First-principles data

- Bi4Sb2Se3Te6 [Cm, monoclinic], atomically thin sheet, 1L: PBE+D3(BJ) mean nearest-neighbour distance 2.986 Å, vertical height h between the lowest and highest atoms 7.377 Å, a-axis length 4.236 Å, b lattice parameter 22.07 Å
- CoPd intermetallic [R-3m, rhombohedral], (10-10) surface plane, thickness t = 4.6 Å: PBEsol density of states within about 0.2 eV of the Fermi energy 1.278 states/eV per atom, spin polarization near the Fermi level -75.46 %, highest spin moment of any atom 2.046 μ_B
- Zn6Se3Te2S [P1, triclinic]: MACE-MPA-0 (machine-learned potential) E_f -0.46 eV per atom
- indium gallium arsenide In2GaAs3 [I-4m2, tetragonal], (100) surface plane, thickness t = 8.4 Å: LDA EA 4.15 eV
- WC-type niobium nitride(11-20) slab, thickness t = 5.8 Å: PW91 (remark: doubtful: it includes the strain energy of another functional's geometry) specific surface energy 3.00 J/m^2
- silver (Ag) [R-3m, rhombohedral], (11-20) surface plane, thickness t = 4.3 Å: PBEsol mean nearest-neighbour distance 2.765 Å, distance between the top and bottom atomic planes of the slab 2.745 Å, smallest interatomic separation 2.736 Å
- In4TeSe2S [Cm, monoclinic], atomically thin sheet, 2L: r2SCAN+D3(BJ) mean nearest-neighbour distance 2.629 Å, vertical height h between the lowest and highest atoms 14.12 Å, average interlayer distance d 8.581 Å
- tantalum vanadium oxide TaVO5 [P21/m, monoclinic], (010) surface plane, thickness t = 5.6 Å: PBEsol mean nearest-neighbour distance 1.776 Å, distance between the top and bottom atomic planes of the slab 5.500 Å, smallest interatomic separation 1.586 Å
- Pb2SSe(11-20) slab [R-3m, rhombohedral], thickness t = 6.5 Å: PBE mean nearest-neighbour distance 2.921 Å, distance between the top and bottom atomic planes of the slab 4.288 Å, smallest interatomic separation 2.873 Å
- tetragonal PbTiO3 [P4mm], neutral Pb-on-Ti antisite, under +2% of biaxial strain in the (001) plane, 40-atom cell: PBEsol calculated largest eigenvalue gap in the neighborhood of the Fermi level 1.807 eV, calculated E_gap (HOMO-LUMO) 1.807 eV
- LuYIr6B3C [P-6m2, hexagonal]: SCAN density of states within about 0.4 eV of the Fermi energy 0.311 states/eV per atom
- WMo3S6Se2 [P3m1, trigonal], point defect V_S^{0} (site 3 of 6), supercell of 36 atoms: PBE+D3(BJ) average outward relaxation of the first-neighbor shell around the defect -0.033 Å, largest displacement of a host atom 0.034 Å
- titanium tin selenide TiSnSe4 [P-3m1, trigonal], point defect Ti_i^{0}, 24-atom supercell, elemental reference states: LDA (remark: doubtful: it includes the strain energy of another functional's geometry) E_f -2.01 eV
- lithium iron iodide LiFeI4 [C2/m, monoclinic], atomically thin sheet, 1L: rev-vdW-DF2 density of states within about 0.2 eV of the Fermi energy 0.924 states/eV per atom, spin polarization near the Fermi level -20.04 %, highest spin moment of any atom 3.431 μ_B
- indium gallium nitride InGa2N3 [Cm, monoclinic], point defect Cd_In (site 1 of 2), site fraction 1/4: r2SCAN (remark: doubtful) total spin moment m_s of the cell 0.134 μ_B, highest spin moment of any atom 0.063 μ_B
- magnesium copper arsenide MgCuAs [P4/nmm, tetragonal], (001) surface plane, thickness t = 12.5 Å: PBEsol mean nearest-neighbour distance 2.598 Å, distance between the top and bottom atomic planes of the slab 9.996 Å, smallest interatomic separation 2.517 Å
- lead germanide PbGe7 [P3m1, trigonal], point defect P_Ge (site 1 of 7), site fraction 1/28: PBEsol density of states within about 0.4 eV of the Fermi energy 0.206 states/eV per atom
- cadmium tin oxide CdSn2O3 [C2/m, monoclinic]: PBEsol+D3(BJ) calculated largest eigenvalue gap in the neighborhood of the Fermi level 1.191 eV, calculated E_gap (HOMO-LUMO) 1.191 eV
- NiZnGa4 [C2/m], (100) surface, 6.7 Å film: LDA work function 4.46 eV
- SnGeSTe [R3m, rhombohedral], point defect S_Te^{0}, supercell of 28 atoms: HSE06@PBE calculated largest eigenvalue gap in the neighborhood of the Fermi level 0.330 eV, calculated E_gap (HOMO-LUMO) 0.330 eV
- TiZrNTe2 [R3m]: LDA (remark: doubtful: it includes the strain energy of another functional's geometry) E_f -1.23 eV per atom
- IrAl3 intermetallic [C2/m, monoclinic], (010) surface plane, thickness t = 5.8 Å: PBEsol density of states within about 0.2 eV of the Fermi energy 0.447 states/eV per atom
- rutile (titanium dioxide), at a (001) biaxial strain of -1%: LDA calculated largest eigenvalue gap in the neighborhood of the Fermi level 1.802 eV, calculated E_gap (HOMO-LUMO) 1.802 eV [experiment: unstrained TiO2 (rutile, P42/mnm): band gap 3.0 eV (bulk)]
- GeBiSbSe4 [R3m, rhombohedral], atomically thin sheet, 1L: PW91 (remark: doubtful: the gap is so narrow that the bands may be crossed or inverted) calculated direct band gap 0.390 eV